Computed values

- AsSe2 (C2/m), sheet, 5 layers: HSE06+D3 computed Eg (direct) 1.710 eV
- Ge3N4, (0001)-oriented film, around 8 angstroms thick, outermost nitrogen swapped out for antimony: DFT (LDA) computed Eg (direct) 0.709 eV
- WMoS3Se (Pm), sheet, 2 layers: PBE0@PBE computed Eg (direct) 2.643 eV
- RbMnO4 (Pnma, no. 62), (001) surface plane, 7.6 Å slab: DFT (r2SCAN) computed Eg (direct) 2.455 eV